DFT results

Q: What does transition-state theory on HSE06-D3(BJ)//r²SCAN+rVV10 give for the reaction [C2H3O2]* + Ru(acac)2(CO)2 → [C2H3O2]Ru(acac)2(CO)* + CO (Ru(acac)2(CO)2 = bis(acetylacetonato)dicarbonylruthenium) at a full inhibitor layer of acetic acid (bound by AcOH + OH* → C2H3O2* + H2O; 0.7 per nm²) on SiOCH model surface of methylated a-SiO$_2$ (2.8 Si-CH$_3$/nm², 1.4 OH/nm²) (surface cell area 1.45 nm², p = 10 Pa) (remark: not checked against measurements; crowded by its periodic images; one patch of a glass that a learned potential made; the slab may have a lower form; with estimated vibrations)?
A: The log10 of the rate constant of the reaction from the adsorbed state in s⁻¹ (250 °C) is -15.1.

Q: What does r²SCAN+rVV10 give for the reaction [C8H17O3P]H* + HfCp(NMe2)3 → [C8H17O3P]Hf(C5H5)(NMe2)2* + HNMe2 (HfCp(NMe2)3 = (cyclopentadienyl)tris(dimethylamido)hafnium) at a full inhibitor layer of octylphosphonic acid (bound by OctPO3H2 + NH2* → PC8H18O3* + NH3; 4.3 per nm²) on a-Si$_3$N$_4$ surface bearing 4.3 NH$_2$ groups and 4.3 NH groups per nm² (simulation cell cross-section 1.16 nm²) (remark: not checked against measurements; from a constrained structure, not a true saddle; its edge-sharing tetrahedra may be unusually reactive; one patch of a glass that a learned potential made; the slab has a lower form)?
A: The transition-state energy (relative to the separated reactants) is 4.90 eV and the activation barrier (from the adsorbed state) is 5.50 eV.

Q: What does ωB97M-V//r²SCAN+rVV10 give for the reaction O-H* + GaCl3 → O-GaCl2* + HCl at a full inhibitor layer of (dimethylamino)trimethylsilane (bound by SiMe3(NMe2) + H* → SiC3H9* + C2H7N; 2.5 per nm²), less one molecule per cell, on a-HfO$_2$ with a surface OH coverage of 6.7 per nm² (simulation cell cross-section 1.19 nm²) (remark: not checked against measurements; one patch of a glass that a learned potential made)?
A: The reaction energy (from the separated reactants to the adsorbed products) is -1.70 eV and the reaction energy (from the separated reactants to the separated products) is -1.38 eV.

Q: What does r²SCAN+rVV10 give for the reaction O-[C6H11]* + MoO2Cl2 → O-MoOCl2(O[C6H11])* at a full inhibitor layer of 3-hexyne (bound by hexyne + H* → C6H11*; 2.7 per nm²) on a-WO$_3$ surface (4.1 OH nm⁻²) representing the native oxide of tungsten (simulation cell cross-section 1.46 nm²) (remark: not checked against measurements; a surface atom is drawn up, over an unknown barrier; from a constrained structure, not a true saddle; its electronic state is in doubt; one patch of a glass that a learned potential made)?
A: The transition-state energy (relative to the separated reactants) is 2.05 eV and the activation barrier (from the adsorbed state) is 2.55 eV.

Q: What does transition-state theory on r²SCAN+rVV10 give for tetrakis(ethylmethylamido)hafnium adsorbed on Cl/Si(100)-(2×1) at one Cl per dimer atom (surface cell area 1.18 nm², p = 10 Pa) (remark: not checked against measurements; an electron probably moves on adsorption; crowded by its periodic images)?
A: The log10 of the equilibrium fractional coverage by the intact molecule, ignoring reactions (250 °C) is -8.9.

Q: What does r²SCAN+rVV10 give for the reaction [C6H5N]H* + InMe3 → [C6H5N]InMe2* + CH4 (InMe3 = trimethylindium) at a full inhibitor layer of aniline (bound by aniline + OH* → C6H6N* + H2O; 4.5 per nm²), less one molecule per cell, on a-Al$_2$O$_3$ with a surface OH coverage of 7.2 per nm² (simulation cell cross-section 1.11 nm²) (remark: one patch of a glass that a learned potential made; the slab has a lower form)?
A: The reacting H-C distance at the transition state is 1.45 Å, the reacting In-N distance at the transition state is 2.35 Å, the reacting N-H distance at the transition state is 1.28 Å and the reacting In-C distance at the transition state is 2.41 Å.

Task: estimate the rev-vdW-DF2//r²SCAN+rVV10 result for the reaction C9H13O3Si* + H2O → SiPh(OMe)3 + OH* at a full inhibitor layer of trimethoxy(phenyl)silane (bound by SiPh(OMe)3 → SiC9H13O3* + ½ H2; 1.3 per nm²) on bare W(110) surface (simulation cell cross-section 1.48 nm²) (remark: r2SCAN+rVV10 missed its lab check on layers' densities and losses; some of the layer's molecules broke further as it was packed).
Answer: reaction energy (from the separated reactants to the adsorbed products) -1.38 eV, reaction energy (from the separated reactants to the separated products) 1.72 eV and desorption energy of the gaseous product 3.11 eV

Q: What does transition-state theory on r²SCAN+rVV10 give for bis(ethylbenzene)molybdenum adsorbed on a full inhibitor layer of butylphosphonic acid (bound by BuPO3H2 → PC4H10O3* + ½ H2; 5.9 per nm²), less one molecule per cell, on bare Mo(110) (1.54 nm² cell) (remark: not checked against measurements; the reference layer relaxed to a lower form; with estimated vibrations)?
A: The log10 of the rate constant of molecular desorption in s⁻¹ (150 °C) is 12.5.

Task: estimate the transition-state theory on optB88-vdW//r²SCAN+rVV10 result for the reaction MoCl5 → MoCl4* + Cl* at a full inhibitor layer of butanethiol (bound by BuSH → C4H9S* + H*; 4.4 per nm²), less one molecule per cell, on bare NiSi(010) surface, indexed in Pnma with b as the shortest axis (surface cell area 1.13 nm², p = 10 Pa) (remark: not checked against measurements; an unconfirmed saddle; the reference layer relaxed to a lower form; the slab has a lower form; with estimated vibrations).
Answer: Arrhenius activation energy of the reaction from the adsorbed state (400 °C) 0.22 eV, log10 of the rate constant of the reaction from the adsorbed state in s⁻¹ (400 °C) 11.6, log10 of the reverse rate constant in s⁻¹ (400 °C) 12.5 and log10 of the forward rate per site in s⁻¹, ignoring the reverse reaction (400 °C) 4.1

Task: estimate the r²SCAN+rVV10 result for Mo(CO)6 adsorbed on a full inhibitor layer of methanesulfonic acid (bound by MeSO3H → CH3SO3* + ½ H2; 5.6 per nm²), less one molecule per cell, on clean (100)-oriented TiN surface (simulation cell cross-section 1.78 nm²).
Answer: shortest distance from the molecule's O to the surface's Ti 3.55 Å, height of the precursor's Mo above the undisturbed layer's top heavy atom 2.2 Å and net Bader charge of the adsorbed molecule -0.02 e

Q: What does rev-vdW-DF2//r²SCAN+rVV10 give for the reaction [C4H10O3P]H* + Ru(EtCp)2 → [C4H10O3P]Ru(EtCp)* + EtCpH (Ru(EtCp)2 = bis(ethylcyclopentadienyl)ruthenium) at a full inhibitor layer of butylphosphonic acid (bound by BuPO3H2 + OH* → PC4H10O3* + H2O; 3.8 per nm²) on model ruthenium native oxide, disordered RuO$_2$ on Ru(0001), OH density 3.8 per nm² (simulation cell cross-section 1.57 nm²) (remark: not checked against measurements; a spectator ligand has slipped on or left its metal; from a constrained structure, not a true saddle; its electronic state is in doubt; one patch of a glass that a learned potential made)?
A: The transition-state energy (relative to the separated reactants) is 2.33 eV and the activation barrier (from the adsorbed state) is 3.08 eV.

Q: What does rev-vdW-DF2//r²SCAN+rVV10 give for triisobutylaluminium adsorbed on a full inhibitor layer of butanethiol (bound by BuSH → C4H9S* + ½ H2; 5.7 per nm²), less one molecule per cell, on bare Ru(0001) (1.57 nm² cell) (remark: not checked against measurements)?
A: The molecular adsorption energy (negative if bound) is -0.69 eV.